First-principles data

When YCu2Ga2 (space group I4/mmm) is calculated with r²SCAN, the crystal density is 6.99 g/cc, the formation energy ΔEcp relative to the most competing phases is 10 meV per atom, the cohesive energy is 4.00 eV atom⁻¹ and the total DOS at the Fermi energy is 0.46 per eV per atom.
When monoclinic LaGaTe₂ (space group P2₁/m, #11) is calculated with r²SCAN, the crystal density is 6.44 g/cc, the formation energy ΔEcp relative to the most competing phases is 39 meV per atom and the cohesive energy is 4.08 eV atom⁻¹.